At the r2SCAN meta-GGA level, an In atom (bonded to 5 O; 3.89 Å from the defect) at interstitial H (charge -1; as H on metal; nearest metals In at 1.8 Å, In at 1.9 Å, In at 3.0 Å, In at 3.5 Å and Zn at 3.6 Å) in amorphous In-Zn oxide (In:Zn = 5:1) (remark: not checked against measurements; a learned potential made the glass; usually not the lowest form at this charge; without the cell's charged background, about 0.2 eV higher per unit of positive charge; with the core hole its sign may differ) shows an In 1s XPS binding energy shift (initial-state approximation) referenced to the mean of all In sites in the defect-free film of 0.05 eV and a ΔE_B(In 1s, initial state) with respect to the same site in the defect-free cell of 0.05 eV.